Simulation summary

r2SCAN+rVV10 with HSE06 band edges run on film of cubic TmMg(100) on tetragonal SrHCl(001) (remark: this method failed a lab check: a barrier's change between two metals on one substrate; 4f levels left out) finished: n-type Schottky barrier height = 0.66 eV, p-type Schottky barrier height = 4.39 eV
DFT (r2SCAN) run on Zr₃Si₂ contact to Si(100), with Ag segregated at the interface finished: interface energy = 0.92 J m-2
r2SCAN with HSE06 band edges run on Ta₂Si contact to Si(100), with W segregated at the interface (remark: this method failed its lab check) finished: n-type Schottky barrier height = 0.41 eV, p-type Schottky barrier height = 0.71 eV
hybrid DFT (HSE06) run on chalcopyrite MgGeAs₂(100)/cubic GaAs(100) heterojunction, coincidence cell 2 (remark: not checked against measurements) finished: barrier height for holes going from MgGeAs₂ to GaAs = -0.29 eV, barrier height for electrons going from GaAs to MgGeAs₂ = -0.10 eV
r2SCAN+rVV10 with HSE06 band edges run on tetragonal BaO₂(001)/ilmenite-type CaSnO₃(101̄4) heterojunction finished: barrier height for holes going from BaO₂ to CaSnO₃ = 1.11 eV, barrier height for electrons going from CaSnO₃ to BaO₂ = 0.17 eV
HSE06 with spin–orbit coupling run on AlP₀.₅₆₂₅As₀.₄₃₇₅/Ga₀.₀₆₂₅Al₀.₉₃₇₅As interface on GaAs(110) finished: barrier height for electrons going from AlP0.5625As0.4375 to Ga0.0625Al0.9375As = 0.209 eV, barrier height for holes going from AlP0.5625As0.4375 to Ga0.0625Al0.9375As = -0.234 eV, theoretical Eg(AlAs₀.₄₃₇₅P₀.₅₆₂₅) = 1.989 eV, theoretical Eg(Al₀.₉₃₇₅Ga₀.₀₆₂₅As) = 1.964 eV
r2SCAN+rVV10 with HSE06 band edges run on film of cubic VH₂(111) on trigonal Mg₃Nb₆O₁₁(0001) (remark: this method failed a lab check: a barrier's change between two metals on one substrate) finished: n-type Schottky barrier height = 0.77 eV, p-type Schottky barrier height = 0.41 eV
r2SCAN with HSE06 band edges run on Zr3Cu4Si2 on AlN(0001) (remark: this method failed its lab check) finished: n-type Schottky barrier height = 2.24 eV, p-type Schottky barrier height = 3.36 eV